DFT results

orthorhombic strontium zirconate [Pnma], -2% [010] uniaxial strain
functional: DFT-LDA
electron effective mass: 0.65 m₀

rhombohedral CaPdF₆ [R3̄], -1% biaxial strain parallel to (0001)
functional: GGA-PBEsol
unit cell dimension a: 5.172 Å
c-axis length: 14.65 Å
calculated density: 3.823 g/cm3
average nearest-neighbor distance ⟨dNN⟩: 1.956 Å
minimum first-shell distance around F: 1.912 Å
maximum distance from F to its first-shell neighbors: 1.912 Å
measured: unstrained CaPdF6 (LiSbF6 type, R-3): a = 5.19, c = 14.59 Å, density = 3.8 g/cm³ (direct density measurement)